First-principles data

gaseous Al(MeCp)Me2, name: dimethyl(methylcyclopentadienyl)aluminium
functional: ωB97M-V//ωB97X-D3(BJ)
weight of C-centered 2p orbitals in the vertical-ionization hole orbital: 90 %
root-mean-square orbital radius r_rms of the electron removed by vertical ionization: 2.3 angstrom

gaseous BH2(tBu), name: (tert-butyl)borane
functional: ωB97M-V//ωB97X-D3(BJ)
weight of C-centered 2p orbitals in the vertical-ionization hole orbital: 54 %
weight of H-centered 1s orbitals in the vertical-ionization hole orbital: 23 %
weight of B-centered 2p orbitals in the vertical-ionization hole orbital: 19 %
root-mean-square orbital radius r_rms of the electron removed by vertical ionization: 1.8 angstrom

gaseous Si(vinyl)Cl3, name: trichloro(vinyl)silane
functional: ωB97M-V//ωB97X-D3(BJ)
weight of C-centered 2p orbitals in the vertical-ionization hole orbital: 83 %
weight of Cl-centered 3p orbitals in the vertical-ionization hole orbital: 14 %
root-mean-square orbital radius r_rms of the electron removed by vertical ionization: 1.7 angstrom

gaseous GaMe2(CH2Ph), name: (benzyl)dimethylgallium
functional: ωB97M-V//ωB97X-D3(BJ)
weight of C-centered 2p orbitals in the vertical-ionization hole orbital: 88 %
weight of Ga-centered 4p orbitals in the vertical-ionization hole orbital: 4 %
root-mean-square orbital radius r_rms of the electron removed by vertical ionization: 2.3 angstrom